First-principles data

* a-InGaZnO4 (cooling rate 3 K/ps), O atom (bonded to 1 In and 2 Ga; 3.16 Å from the defect) at an O vacancy (charge 0; the missing O was bonded to 2 Ga and 2 Zn; nearest metals Ga at 1.5 Å, Zn at 1.8 Å, Zn at 1.9 Å, Ga at 2.4 Å and Zn at 3.5 Å): r²SCAN (remark: such values missed their lab check; a learned potential made the glass; the sign means little, as η is near 1) ¹⁷O quadrupolar coupling constant C_Q 4.60 MHz, ηQ 0.99